Computed values

We ran r2SCAN+U on Cr-jarosite KCr<sub>3</sub>(SO<sub>4</sub>)<sub>2</sub>(OH)<sub>6</sub> and found that its mean Bader charge (K) is 0.88 e, its mean Bader charge (Cr) is 1.96 e, its mean Bader charge (H) is 0.62 e, its mean Bader charge (S) is 4.09 e and its mean Bader charge (O) is -1.33 e. When NbVSe<sub>4</sub> (#187) is calculated with r2SCAN+rVV10, the interband ε2 (3 eV) is 11 and the interband ε2 (5 eV) is 10. We ran r2SCAN+rVV10 shifted to the HSE06 gap on ZnGa<sub>2</sub>S<sub>4</sub> (#166) and found that its theoretical onset above band gap is 0.55 eV, its onset of direct absorption at 10 per μm is 4.22 eV, its direct absorption at 589 nm is 0.00 per μm and its efficiency of an ideal solar cell 0.5 μm thick by direct absorption is 7.0 %. We ran r2SCAN on Sc<sub>4</sub>GeTeSe<sub>2</sub> (#10) and found that its states at Fermi level with spin-orbit coupling is 0.40 per eV per atom. When TlCa<sub>3</sub>Fe<sub>2</sub>O<sub>8</sub> (#25) is calculated with r2SCAN+U, the formation energy is -2.18 eV per atom. We ran r2SCAN on RbIrF<sub>6</sub> (#166) and found that its mean spins with what they induce (Ir) is 2 μB. When orthorhombic CuS (Cmcm) is calculated with r2SCAN, the absorption of a small sphere in water (400 to 700 nm) is 11 μm²/μm³ and the absorption of a small sphere in water (700 to 1350 nm) is 23 μm²/μm³. We ran r2SCAN on CrPt<sub>6</sub>Ga (#123) and found that its resistivity times mean free path along worst axis is 9.38 ×10⁻¹⁶ Ω m² and its spin polarisation of current is -4 %.